Computed values

amorphous CaMgSi2O6 with one added Mg atom, charge state q = +2, lowest-energy site per supercell, averaged over supercells / r²SCAN (remark: this method missed its lab check; a learned potential made the glass) / NN distance around Mg 1.94 Å